First-principles data

Q: What does LDA give for the (11-20) surface of PtSeTe (P3m1) (5.9 Å film)?
A: The electron work function is 5.4 eV.

Q: What does HSE06 give for a neutral O vacancy (site 8 of 8) in Na2Te3Mo3O16 (No. 5) (24-atom host supercell)?
A: The largest atomic shift in the host crystal is 0.690 Å.

Task: estimate the HSE06 result for a HfZrO4(110) slab (No. 141) (5.3 Å slab).
Answer: mean nearest-neighbour (NN) spacing 2.108 Å, film thickness (nucleus to nucleus) 3.575 Å and shortest interatomic distance 2.049 Å

Task: estimate the HSEsol result for an Ir4Zn5(110) slab (No. 139) (11.2 Å slab).
Answer: average DOS within approximately ±0.2 eV of the Fermi level 0.528 states/eV per atom

Task: estimate the DD-RSH-CAM result for Br substituting for At in FrAt (Pm-3m) (1 in 16).
Answer: calculated width of the largest electronic gap close to EF 4.423 eV and calculated HOMO-LUMO energy gap ΔEHL 4.423 eV

Q: What does r2SCAN give for a PdSeI2(010) slab (No. 2) (19.0 Å slab)?
A: The ionization potential is 5.8 eV.

Task: estimate the vdW-DF2 result for a Mg2Pb2SnS5(11-20) slab (No. 160) (7.9 Å slab) (remark: doubtful: it includes the strain energy of another functional's geometry).
Answer: surface energy 0.2 J/m2

Task: estimate the SevenNet-l3i5 (machine-learned potential) result for BaIr2 (No. 212).
Answer: shear modulus (VRH average) 15.36 GPa, Young's modulus (Voigt–Reuss–Hill average) 43.55 GPa, second-order elastic constant C11 98.91 GPa, second-order elastic constant C12 83.67 GPa, second-order elastic constant C44 24.46 GPa and Poisson's ratio (Voigt–Reuss–Hill average) 0.418

Task: estimate the LDA result for a neutral Ba vacancy (next to 2 Se and 4 Te) in Ba4SeTe3 (No. 65) (32-atom cell, chemical potentials of the pure elements) (remark: doubtful: it includes the strain energy of another functional's geometry).
Answer: ΔEf 6.4 eV

Task: estimate the r2SCAN result for a Ge-for-Si substitution in Mg2Pd3Si (No. 166) (1 out of 4).
Answer: substitutional energy 0.4 eV

Q: What does r2SCAN give for neutral interstitial C in ScRh4Ga3 (No. 47) (32-atom host supercell)?
A: The largest atomic shift in the host crystal is 0.424 Å.

Task: estimate the HSE06 result for the (111) surface of CmPd3 (Pm-3m) (4.7 Å film) (remark: not the ground state).
Answer: magnetic moment 1.8 μB per atom

Task: estimate the HSE06 result for an As-for-Si substitution in CrB-type YSi (1 out of 16).
Answer: average DOS within approximately ±0.4 eV of the Fermi level 0.406 states/eV per atom

Task: estimate the HSE06 result for a Ba2RuO2Se2(010) slab (No. 12) (10.0 Å slab).
Answer: maximum spin magnetic moment on a single atom 1.369 μ_B

Task: estimate the PBEsol result for a neutral Lu vacancy in Lu2Ge2O7 (No. 12) (33-atom cell, chemical potentials of the pure elements).
Answer: ΔEf 14.7 eV

Q: What does HSE06 give for a (0001)-oriented film of InSn3 (ca. 11 Å thick, outermost indium exchanged for gallium)?
A: The calculated bandgap is 0.0 eV.

Q: What does HSE06 give for a FeIr2Ni8(110) slab (No. 12) (6.8 Å slab) (remark: doubtful)?
A: The electron work function is 4.3 eV.

Q: What does HISS give for a Mo-for-Nb substitution in MgNbPd6 (No. 123) (1 out of 4) (remark: doubtful)?
A: The average DOS within approximately ±0.4 eV of the Fermi level is 0.184 states/eV per atom.

Task: estimate the r2SCAN+SOC result for a Si-for-Ge substitution (9-fold site) in Sr2Au2Ge3 (No. 11) (1 out of 12).
Answer: average DOS within approximately ±0.4 eV of the Fermi level 0.310 states/eV per atom

Q: What does GAM give for a K2CaBr4(100) slab (No. 12) (18.3 Å slab)?
A: The conduction band minimum below the vacuum level is 1.8 eV.

Q: What does HSE12s give for a Sc2RhGa3(10-10) slab (No. 194) (9.1 Å slab)?
A: The calculated bandgap is 0.0 eV.

Task: estimate the r2SCAN result for a ScZrIrAg(110) slab (No. 216) (4.7 Å slab).
Answer: surface energy 1.3 J/m2

Task: estimate the DD-PBE0 result for CdZn2S3 (No. 157).
Answer: calculated width of the largest electronic gap close to EF 3.097 eV and calculated HOMO-LUMO energy gap ΔEHL 3.097 eV

Q: What does SCAN+rVV10 give for a Sc4TiAs5(110) slab (No. 87) (11.9 Å slab) (remark: doubtful: it includes the strain energy of another functional's geometry)?
A: The surface energy is 1.3 J/m2.

Experiment gives KN3 (I4/mcm) a formation enthalpy of -0.33 kcal/mol.
Q: What does PET-OMat-S (machine-learned potential) give for KN3 (No. 166)?
A: The ΔEf is -0.3 eV/atom.

Task: estimate the PBEsol result for an YbRu2Ge2(100) slab (No. 139) (6.3 Å slab).
Answer: surface energy 2.0 J/m2

Q: What does PBEsol give for a neutral Te antisite on the Se site (next to 1 Pd, 2 Pt and 1 Te) in PtPdTe2Se2 (No. 7) (24-atom cell, chemical potentials of the pure elements)?
A: The ΔEf is 0.0 eV.

Task: estimate the rVV10 result for Hf substituting for Sb in Bi2Sb2STe5 (P-1) (1 in 6) (remark: doubtful).
Answer: substitutional energy -2.0 eV

Q: What does r2SCAN give for a Pb3S2Se(010) slab (No. 11) (9.0 Å slab)?
A: The surface energy is 0.3 J/m2.

Q: What does LDA give for a Sb-for-Sn substitution in Ti3Sn (No. 223) (1 out of 8)?
A: The average DOS within approximately ±0.4 eV of the Fermi level is 1.544 states/eV per atom.

Q: What does HSE06 give for a MgCd3S2Te2(010) slab (No. 8) (8.7 Å slab)?
A: The conduction band minimum below the vacuum level is 3.6 eV.

Q: What does rev-vdW-DF2 give for Ta substituting for Sc in Sc2Si3 (Fdd2) (1 in 12)?
A: The average DOS within approximately ±0.4 eV of the Fermi level is 0.391 states/eV per atom.